DFT results

Task: estimate the DD-PBE0 on HSE06 geometries result for Ba incorporated on the Hf sublattice next to Nb incorporated on the Hf sublattice (Ba_Hf–Nb_Hf) in monoclinic HfO2 (P2_1/c, no. 14) (charge -2, spin 1/2, about C1 symmetry, nucleus: Ba with 7 O at 2.37 to 2.59 Å, part of the defect, 3.34 Å from the atom with the most spin) (remark: the sign means little, as η is near 1).
Answer: quadrupole coupling eQVzz/h of ¹³⁷Ba -86.0 MHz